Calculated properties

According to transition-state theory on ωB97M-V//r²SCAN+rVV10, the reaction N-H* + HfCl4 → N-HfCl3* + HCl on α-cristobalite SiO2(101) with 4.9 NH2 per nm² (1.63 nm² cell, gas at 10 Pa) (remark: r2SCAN+rVV10 missed its lab check on sticking probabilities; the slab has a lower form; the surface is metastable, as it has a lower form) has a log₁₀ of the net reaction rate per surface site (s⁻¹) at 150 °C, side reactions ignored of -2.6, a log₁₀ of the net reaction rate per surface site (s⁻¹) at 250 °C, side reactions ignored of 0.1, a log₁₀ of the net reaction rate per surface site (s⁻¹) at 350 °C, side reactions ignored of 1.8 and a log₁₀ of the net reaction rate per surface site (s⁻¹) at 450 °C, side reactions ignored of 1.8. According to transition-state theory on r²SCAN+rVV10, the reaction O-[C4H12NSi]* + Ru(EtCp)2 → O-Ru(EtCp)* + [C4H12NSi]EtCp (Ru(EtCp)2 = bis(ethylcyclopentadienyl)ruthenium) at a full inhibitor layer of bis(dimethylamino)dimethylsilane (bound by SiMe2(NMe2)2 + H* → SiC4H12N* + C2H7N; 2.0 per nm²), less one molecule per cell, on β-Si₃N₄(0001) surface terminated with 6.0 OH nm⁻² and 6.0 NH nm⁻² (1.50 nm² supercell, gas pressure 10 Pa) (remark: not checked against measurements; from a constrained structure, not a true saddle; the final products' energy is unknown; the slab has a lower form; with estimated vibrations) has a log₁₀ of the net reaction rate per surface site (s⁻¹) at 150 °C, side reactions ignored of -62.3, a log₁₀ of the net reaction rate per surface site (s⁻¹) at 250 °C, side reactions ignored of -50.7 and a log₁₀ of the net reaction rate per surface site (s⁻¹) at 350 °C, side reactions ignored of -42.7. According to transition-state theory on rev-vdW-DF2//r²SCAN+rVV10, the reaction Ta(NMe2)5 → C10H29N5Ta* + H* (by C-H scission; Ta(NMe2)5 = pentakis(dimethylamido)tantalum) at a full inhibitor layer of acetic acid (bound by AcOH → C2H3O2* + ½ H2; 7.6 per nm²), less one molecule per cell, on bare Ru(0001) (1.57 nm² cell, gas at 10 Pa) (remark: not checked against measurements; a product has no bond to the surface, and might desorb; assumes that the H is carried off; with estimated vibrations) has a log₁₀ of the net reaction rate per surface site (s⁻¹) at 150 °C, side reactions ignored of -24.3, a log₁₀ of the net reaction rate per surface site (s⁻¹) at 250 °C, side reactions ignored of -20.9 and a log₁₀ of the net reaction rate per surface site (s⁻¹) at 350 °C, side reactions ignored of -18.5.